Calculations on tmeda adsorbed on Ni/Si-terminated NiSi(010) (axes b < a < c) (tmeda: tetramethylethylenediamine) with optB88-vdW//rev-vdW-DF2 (remark: the same calculation in rev-vdW-DF2 missed its lab check on binding energies) yield a harmonic free energy of adsorption at 10 Pa (200 °C) of -0.01 eV, a harmonic free energy of adsorption at 10 Pa (300 °C) of 0.29 eV and a harmonic free energy of adsorption at 10 Pa (400 °C) of 0.59 eV.